{"compound": "TaAu2", "space_group": "Immm, No. 71", "method": "vdW-DF3-opt1", "remark": "without LO-TO splitting", "top optical phonon [cm-1]": 158}